AgCoNi (space group I4mm) by LDA => density of states within about 0.2 eV of the Fermi energy 0.939 states/eV per atom, Fermi velocity averaged over the Fermi surface 2.786 10⁵ m/s, DOS spin polarization near E$_F$ -62.65 %, largest local magnetic moment (spin contribution) 1.559 Bohr magnetons
Ca2N2F (space group C2/c) by vdW-DF3-opt2 => density of states within about 0.2 eV of the Fermi energy 0.283 states/eV per atom